compound; system; theory; shortest Nb-Nb distance within the cluster [Å]; shortest distance to a surface Cu atom [Å]; net Bader charge on the cluster [e]; net Hirshfeld spin moment on the cluster [μB]; adhesion energy against the free cluster frozen in this shape (positive if bound) [eV]
2-atom niobium cluster on the (100) surface of copper; lowest flat-lying form; r2SCAN+rVV10; 2.16; 2.58; 0.91; 0.0; 6.24